Simulation summary

Co2FeSi6 (P-3m1)
functional: PET-OMat-S (machine-learned potential)
elastic constant C44: 62.58 GPa
Poisson's ratio (Hill average): 0.292
longitudinal speed of sound in a polycrystal: 6.938 km/s
transverse speed of sound in a polycrystal: 3.757 km/s
elastic Debye temperature: 531.7 K

MgCd2Zn3O6 (Cm), neutral Cd vacancy (site 2 of 2), 36-atom cell, from the pure elements
functional: SevenNet-0 (machine-learned potential)
formation energy: 3.99 eV